DD-PBE0 on r²SCAN geometries run on interstitially incorporated Ru in amorphous In2O3, total charge +4, EF halfway between the band edges, sample mean over cells with the metal at each cell's lowest-energy site (remark: not checked against measurements; a learned potential made the glass; charge or spin leaves the guest in some cells; an electronic state is unsure) finished: E_sol vs. isolated Ru atom = -8.43 eV
rev-vdW-DF2 on r²SCAN+rVV10 geometries run on organosilicate glass (SiCOH) with one methyl group to three Si (modelled as Si30C10O55H30), one triplet O2 molecule, at one cell's lowest site, centred 2.56 Å from the nearest atom of the undisturbed glass, closest contact O to H 2.65 Å (remark: not checked against measurements; the glass is a bond-switching model; the search can miss sites where the gas takes an electron or reacts) finished: binding energy of the dissolved species in the host (free gas as zero, negative if bound) = -0.23 eV
DD-PBE0 on r²SCAN geometries run on interstitially incorporated Co in amorphous HfSiO4, total charge -1, EF halfway between the band edges, sample mean over cells with the metal at each cell's lowest-energy site (remark: not checked against measurements; a learned potential made the glass; an electronic state is unsure; this method may prefer other sites) finished: E_sol vs. isolated Co atom = 0.92 eV
r²SCAN on r²SCAN+rVV10 geometries run on a-C:H with 36 at.% H (modeled as C96H54), one N2 molecule, min.-energy site, 1 cell, d(center–nearest atom) = 2.67 Å in pristine glass, min. contact d(N···H) = 2.53 Å (remark: not checked against measurements; the glass is a bond-switching model; for the intact gas, which may also react with the glass) finished: binding energy of the dissolved species in the host (free gas as zero, negative if bound) = -0.05 eV
r²SCAN+rVV10 on r²SCAN geometries run on interstitially incorporated Li in amorphous Al3O3N, total charge +1, EF halfway between the band edges, sample mean over cells with the metal at each cell's lowest-energy site (remark: not checked against measurements; a learned potential made the glass) finished: heat of solution relative to bulk Li = -1.81 eV, E_sol vs. isolated Li atom = -3.43 eV
r2SCAN meta-GGA run on an extra Ir atom in hydrogenated amorphous silicon carbonitride (SiCN:H) with 39% H, charge -1, Fermi level at mid-gap, mean over cells' lowest sites (remark: not checked against measurements; the glass is a bond-switching model) finished: heat of solution relative to bulk Ir = 1.84 eV, E_sol vs. isolated Ir atom = -5.27 eV
optB86b-vdW on r²SCAN geometries run on tetragonal tungsten disilicide (I4/mmm), point defect Al_W, Δμi ≤ 0 and vacancy E_f ≥ 0 as the only bounds on the rich limits, no limits from other compounds (remark: not checked against measurements; may not be converged with the cell's size) finished: E_sol(Al), W-rich, μ_Al = E_bulk(Al) = 3.14 eV, E_sol(Al), Si-rich, μ_Al = E_bulk(Al) = 2.22 eV
r²SCAN+rVV10 run on SiO2 (amorphous, ordinary density, from bond switching), one Ne atom, min.-energy site, 1 cell, d(center–nearest atom) = 3.11 Å in pristine glass, min. contact d(Ne···O) = 3.11 Å (remark: not checked against measurements; the glass is a bond-switching model) finished: binding energy of the dissolved species in the host (free gas as zero, negative if bound) = -0.13 eV, vibrational zero-point contribution to the solution energy E_sol = 0.01 eV
PBEsol on r²SCAN geometries run on amorphous SiBCN with 8% H and one added Mo atom, total charge +2, EF halfway between the band edges, sample mean over cells with the metal at each cell's lowest-energy site (remark: not checked against measurements; the glass is a bond-switching model; charge or spin leaves the guest in some cells; the guest binds to a flaw of the glass in some cells; the glass settled further in some cells; this method may prefer other sites) finished: heat of solution relative to bulk Mo = 2.40 eV, E_sol vs. isolated Mo atom = -4.72 eV
r2SCAN meta-GGA run on interstitially incorporated Zn in amorphous Si4O5N2, total charge +2, EF halfway between the band edges, sample mean over cells with the metal at each cell's lowest-energy site (remark: not checked against measurements; a learned potential made the glass) finished: heat of solution relative to bulk Zn = 2.31 eV, E_sol vs. isolated Zn atom = 0.84 eV
rev-vdW-DF2 on r²SCAN+rVV10 geometries run on amorphous Si:H at 10 at.% H concentration (cell composition H12Si108), one CO molecule, min.-energy site, 1 cell, d(center–nearest atom) = 2.5 Å in pristine glass, min. contact d(O···H) = 2.53 Å (remark: not checked against measurements; a learned potential made the glass; for the intact gas, which may also react with the glass) finished: binding energy of the dissolved species in the host (free gas as zero, negative if bound) = -0.24 eV
RPBE on rescaled r²SCAN geometries run on CuAl2 (I4/mcm), interstitial Ar, most stable site, Ar next to 8 Al and 4 Cu, host Al displaced off the lattice sites, Ar taken from Ar gas (remark: not checked against measurements; the small cell strains the interstitial, raising its energy) finished: solution energy E_sol excluding zero-point energy = 5.92 eV, energy of solution corrected for zero-point vibrations using r2SCAN frequencies = 5.95 eV